Zr5Pb3S (space group P6_3/mcm, #193), (11-22) surface plane, outermost layer Pb, subsurface 2 Zr / r2SCAN / surface energy: 1.26 J/m²